Simulation summary

1. (Zn, Ti)-codoped w-AlN with Zn on 16.7% and Ti on 16.7% of cation sites, zero external stress, random alloy modelled by one Al32Zn8Ti8N48 SQS: r²SCAN (remark: the same calculation in r2SCAN+rVV10 missed its lab check) ordinary component of the high-frequency dielectric tensor, E ⊥ c 5.26, high-frequency relative permittivity ε_∞ along c 5.56
2. wurtzite GaN with Sc on 16.7% of the cation sites, (0001) film at -3% biaxial strain, one quasi-random Ga40Sc8N48 cell: GGA-PBEsol (remark: the same calculation in r2SCAN+rVV10 missed its lab check) ordinary component of the high-frequency dielectric tensor, E ⊥ c 5.92, high-frequency relative permittivity ε_∞ along c 6.25
3. wurtzite Al0.83Sc0.17N with Y on 12.5% of the cation sites, stress-free, one quasi-random Al34Sc8Y6N48 cell: r²SCAN+rVV10 (remark: this method missed its lab check) ordinary component of the high-frequency dielectric tensor, E ⊥ c 4.96, high-frequency relative permittivity ε_∞ along c 5.16
4. wurtzite GaN with Zn on 4.17% of the cation sites and Nb on 2.08% of the cation sites, stress-free, one quasi-random Ga45Zn2NbN48 cell: r²SCAN (remark: the same calculation in r2SCAN+rVV10 missed its lab check) ordinary component of the high-frequency dielectric tensor, E ⊥ c 5.53, high-frequency relative permittivity ε_∞ along c 5.73
5. wurtzite GaN with 33.3% La on the cation sublattice, zero external stress, random alloy modelled by one Ga32La16N48 SQS: r²SCAN (remark: the same calculation in r2SCAN+rVV10 missed its lab check) ordinary component of the high-frequency dielectric tensor, E ⊥ c 6.83, high-frequency relative permittivity ε_∞ along c 6.81
6. wurtzite Al0.75Sc0.25N with Ga on 16.7% of the cation sites, stress-free, one quasi-random Al28Sc12Ga8N48 cell: GGA-PBEsol (remark: the same calculation in r2SCAN+rVV10 missed its lab check) ordinary component of the high-frequency dielectric tensor, E ⊥ c 5.40, high-frequency relative permittivity ε_∞ along c 5.66
7. (Be, Zr)-codoped w-AlN with Be on 4.17% and Zr on 4.17% of cation sites, zero external stress, random alloy modelled by one Al44Be2Zr2N48 SQS: r²SCAN+rVV10 (remark: this method missed its lab check) ordinary component of the high-frequency dielectric tensor, E ⊥ c 4.38, high-frequency relative permittivity ε_∞ along c 4.60
8. (B, La)-codoped w-AlN with B on 4.17% and La on 4.17% of cation sites, zero external stress, random alloy modelled by one Al44B2La2N48 SQS: r²SCAN+rVV10 (remark: this method missed its lab check) ordinary component of the high-frequency dielectric tensor, E ⊥ c 4.49, high-frequency relative permittivity ε_∞ along c 4.64
9. wurtzite Ga0.75Sc0.25N with 2.08% B on the cation sublattice, zero external stress, random alloy modelled by one Ga35Sc12BN48 SQS: HSE (remark: the same calculation in r2SCAN+rVV10 missed its lab check) ordinary component of the high-frequency dielectric tensor, E ⊥ c 5.32, high-frequency relative permittivity ε_∞ along c 5.47
10. (Be, Si)-codoped w-AlN with Be on 4.17% and Si on 4.17% of cation sites, zero external stress, random alloy modelled by one Al44Be2Si2N48 SQS: HSE (remark: the same calculation in r2SCAN+rVV10 missed its lab check) ordinary component of the high-frequency dielectric tensor, E ⊥ c 4.15, high-frequency relative permittivity ε_∞ along c 4.33
11. wurtzite Al0.75Sc0.25N with Si on 2.08% of the cation sites and C on 2.08% of the anion sites, zero external stress, random alloy modelled by one Al35Sc12SiCN47 SQS: GGA-PBEsol (remark: the same calculation in r2SCAN+rVV10 missed its lab check) ordinary component of the high-frequency dielectric tensor, E ⊥ c 5.26, high-frequency relative permittivity ε_∞ along c 5.57
12. wurtzite AlN with 4.17% B on the cation sublattice, (0001)-oriented film at -2% biaxial strain, single Al46B2N48 special quasirandom structure: r²SCAN+rVV10 (remark: this method missed its lab check) ordinary component of the high-frequency dielectric tensor, E ⊥ c 4.18, high-frequency relative permittivity ε_∞ along c 4.42
13. wurtzite Al0.75Sc0.25N with 16.7% La on the cation sublattice, (0001)-oriented film at +1% biaxial strain, single Al28Sc12La8N48 special quasirandom structure: LDA (remark: the same calculation in r2SCAN+rVV10 missed its lab check) ordinary component of the high-frequency dielectric tensor, E ⊥ c 6.24, high-frequency relative permittivity ε_∞ along c 6.37
14. wurtzite Ga0.75Sc0.25N with 12.5% In on the cation sublattice, zero external stress, random alloy modelled by one Ga30Sc12In6N48 SQS: GGA-PBEsol (remark: the same calculation in r2SCAN+rVV10 missed its lab check) ordinary component of the high-frequency dielectric tensor, E ⊥ c 6.34, high-frequency relative permittivity ε_∞ along c 6.57
15. B4 Al0.67Sc0.33N with 8.33% P occupancy of the anion site, zero external stress, random alloy modelled by one Al32Sc16P4N44 SQS: HSE (remark: the same calculation in r2SCAN+rVV10 missed its lab check) ordinary component of the high-frequency dielectric tensor, E ⊥ c 5.16, high-frequency relative permittivity ε_∞ along c 5.55
16. wurtzite Al0.67Sc0.33N with 8.33% Ga on the cation sublattice, (0001)-oriented film at -2% biaxial strain, single Al28Sc16Ga4N48 special quasirandom structure: GGA-PBEsol (remark: the same calculation in r2SCAN+rVV10 missed its lab check) ordinary component of the high-frequency dielectric tensor, E ⊥ c 5.48, high-frequency relative permittivity ε_∞ along c 5.74
17. (Zn, Ti)-codoped w-GaN with Zn on 12.5% and Ti on 12.5% of cation sites, zero external stress, random alloy modelled by one Ga36Zn6Ti6N48 SQS: r²SCAN+rVV10 (remark: this method missed its lab check) ordinary component of the high-frequency dielectric tensor, E ⊥ c 5.97, high-frequency relative permittivity ε_∞ along c 6.27
18. layer-ordered wurtzite AlN with B on 25% of cation sites, filling one basal plane after the next adjacent one, unstrained Al36B12N48 supercell: HSE (remark: the same calculation in r2SCAN+rVV10 missed its lab check) ordinary component of the high-frequency dielectric tensor, E ⊥ c 4.16, high-frequency relative permittivity ε_∞ along c 4.25
19. wurtzite AlN with Sc on 33.3% of the cation sites, with the dopants confined to every second basal plane, stress-free, Al32Sc16N48 cell: GGA-PBEsol (remark: the same calculation in r2SCAN+rVV10 missed its lab check) ordinary component of the high-frequency dielectric tensor, E ⊥ c 5.48, high-frequency relative permittivity ε_∞ along c 5.60
20. (Mg, Ta)-codoped w-AlN with Mg on 16.7% and Ta on 8.33% of cation sites, zero external stress, random alloy modelled by one Al36Mg8Ta4N48 SQS: LDA (remark: the same calculation in r2SCAN+rVV10 missed its lab check) ordinary component of the high-frequency dielectric tensor, E ⊥ c 4.91, high-frequency relative permittivity ε_∞ along c 5.21
21. (Ga, Lu)-codoped w-AlN with Ga on 12.5% and Lu on 12.5% of cation sites, zero external stress, random alloy modelled by one Al36Ga6Lu6N48 SQS: r²SCAN (remark: the same calculation in r2SCAN+rVV10 missed its lab check) ordinary component of the high-frequency dielectric tensor, E ⊥ c 4.66, high-frequency relative permittivity ε_∞ along c 4.83
22. wurtzite Al0.75Sc0.25N with B on 8.33% of the cation sites, (0001) film at 0% biaxial strain, one quasi-random Al32Sc12B4N48 cell: r²SCAN (remark: the same calculation in r2SCAN+rVV10 missed its lab check) ordinary component of the high-frequency dielectric tensor, E ⊥ c 4.87, high-frequency relative permittivity ε_∞ along c 5.07
23. wurtzite GaN with 45.8% Sc on the cation sublattice, zero external stress, random alloy modelled by one Ga26Sc22N48 SQS: HSE (remark: the same calculation in r2SCAN+rVV10 missed its lab check) ordinary component of the high-frequency dielectric tensor, E ⊥ c 5.43, high-frequency relative permittivity ε_∞ along c 5.61
24. (Mg, Ge)-codoped w-AlN with Mg on 16.7% and Ge on 16.7% of cation sites, zero external stress, random alloy modelled by one Al32Mg8Ge8N48 SQS: HSE (remark: the same calculation in r2SCAN+rVV10 missed its lab check) ordinary component of the high-frequency dielectric tensor, E ⊥ c 4.32, high-frequency relative permittivity ε_∞ along c 4.48
25. (Ca, Si)-codoped w-AlN with Ca on 8.33% and Si on 8.33% of cation sites, (0001)-oriented film at +3% biaxial strain, single Al40Ca4Si4N48 special quasirandom structure: r²SCAN (remark: the same calculation in r2SCAN+rVV10 missed its lab check) ordinary component of the high-frequency dielectric tensor, E ⊥ c 4.42, high-frequency relative permittivity ε_∞ along c 4.53
26. (Zn, Hf)-codoped w-AlN with Zn on 16.7% and Hf on 16.7% of cation sites, (0001)-oriented film at +1% biaxial strain, single Al32Zn8Hf8N48 special quasirandom structure: LDA (remark: the same calculation in r2SCAN+rVV10 missed its lab check) ordinary component of the high-frequency dielectric tensor, E ⊥ c 5.48, high-frequency relative permittivity ε_∞ along c 5.75
27. wurtzite AlN with Dy on 16.7% of the cation sites, stress-free, one quasi-random Al40Dy8N48 cell: r²SCAN (remark: the same calculation in r2SCAN+rVV10 missed its lab check) ordinary component of the high-frequency dielectric tensor, E ⊥ c 4.74, high-frequency relative permittivity ε_∞ along c 4.88
28. wurtzite AlN with Ca on 4.17% of the cation sites and Ti on 4.17% of the cation sites, stress-free, one quasi-random Al44Ca2Ti2N48 cell: HSE (remark: the same calculation in r2SCAN+rVV10 missed its lab check) ordinary component of the high-frequency dielectric tensor, E ⊥ c 4.32, high-frequency relative permittivity ε_∞ along c 4.52
29. wurtzite GaN with 33.3% La on the cation sublattice, (0001)-oriented film at -2% biaxial strain, single Ga32La16N48 special quasirandom structure: r²SCAN (remark: the same calculation in r2SCAN+rVV10 missed its lab check) ordinary component of the high-frequency dielectric tensor, E ⊥ c 6.81, high-frequency relative permittivity ε_∞ along c 6.93
30. wurtzite AlN with 33.3% Gd on the cation sublattice, (0001)-oriented film at +3% biaxial strain, single Al32Gd16N48 special quasirandom structure: r²SCAN (remark: the same calculation in r2SCAN+rVV10 missed its lab check) ordinary component of the high-frequency dielectric tensor, E ⊥ c 5.42, high-frequency relative permittivity ε_∞ along c 5.47
31. wurtzite Al0.75Sc0.25N with 8.33% Ga on the cation sublattice, (0001)-oriented film at 0% biaxial strain, single Al32Sc12Ga4N48 special quasirandom structure: GGA-PBEsol (remark: the same calculation in r2SCAN+rVV10 missed its lab check) ordinary component of the high-frequency dielectric tensor, E ⊥ c 5.30, high-frequency relative permittivity ε_∞ along c 5.57
32. (Li, V)-codoped w-AlN with Li on 4.17% and V on 4.17% of cation sites, zero external stress, random alloy modelled by one Al44Li2V2N48 SQS: r²SCAN+rVV10 (remark: this method missed its lab check) ordinary component of the high-frequency dielectric tensor, E ⊥ c 4.56, high-frequency relative permittivity ε_∞ along c 4.83